Computed values

DFT-r2SCAN run on WPt5Cu2 in #139 finished: mean interband ε2 from 800 to 2500 nm = 46